{"formula": "CuNaSe", "sg": "P-6m2", "xc": "vdW-DF", "K_0 [GPa]": 36}
{"formula": "MgCsSbCl6", "sg": "P312", "xc": "PBEsol", "C33 [GPa]": 16.90, "C44 [GPa]": 6.14, "ν (Hill average)": 0.347, "longitudinal wave speed c_L in a polycrystal [km/s]": 2.890, "speed of sound (shear waves, polycrystal) [km/s]": 1.398, "Θ_D (elastic) [K]": 145.4}
{"formula": "Al3In2N2Sb3", "sg": "R3m", "xc": "r2SCAN+D4", "volume per atom [Å³/atom]": 22.9}
{"formula": "BiTeBr (bismuth tellurobromide)", "sg": "P63mc", "observed": "BiTeBr (P3m1): smallest direct gap = 0.5 eV (295 K, absorption edge)", "xc": "HSE06+D3(BJ)", "calculated minimum vertical band gap [eV]": 1.729}